First-principles data

Calculations on tetragonal PdMn₂Sc₃ (space group P4/mmm) with r2SCAN yield a net spin moment of 1.1 Bohr magnetons per atom.

Calculations on FePtNi10 (space group C2/m) with optB86b-vdW yield a net spin moment of 0.8 Bohr magnetons per atom.

Calculations on orthorhombic GaCr (space group Cmcm) with HSE12s (remark: doubtful: it relaxed to a cell whose proportions differ from the given one's by over 8%) yield a net spin moment of 2.1 Bohr magnetons per atom.

Calculations on tetragonal MnAu₂GeSe₄ (space group I4̄2m) with PBEsol yield a net spin moment of 0.6 Bohr magnetons per atom.

Calculations on tetragonal GaCu₂Mn (space group P4/mmm) with r2SCAN-L (remark: not the ground state) yield a net spin moment of 0.8 Bohr magnetons per atom.

Calculations on GdNbO4 (space group I41/amd) with PBE0 yield a net spin moment of 1.2 Bohr magnetons per atom.

With HSE06, we obtain for rhombohedral NiInF₆ (space group R3̄) (+3% uniaxial strain along [0001]) (remark: doubtful: the run may have ended in a false, metastable or unconverged electronic or spin state) a net spin moment of 0.1 Bohr magnetons per atom.

With LDA+U, we obtain for triclinic CuCs₃F₆ (space group P1̄) a net spin moment of 0.2 Bohr magnetons per atom.

Calculations on orthorhombic Ni₂Fe₂PdCr (space group Imm2) with PBEsol (remark: not the ground state; doubtful: two programs disagree under PBEsol) yield a net spin moment of 0.5 Bohr magnetons per atom.

With optB88-vdW, we obtain for tetragonal Sn₂Co₂LaB (space group P4/mmm) a net spin moment of 0.3 Bohr magnetons per atom.

With r2SCAN, we obtain for rhombohedral FeInNAs (space group R3m) (remark: doubtful) a net spin moment of 0.4 Bohr magnetons per atom.

With r2SCAN+rVV10, we obtain for tetragonal MnNiRhTa (space group I4̄m2) (remark: not the ground state) a net spin moment of 0.9 Bohr magnetons per atom.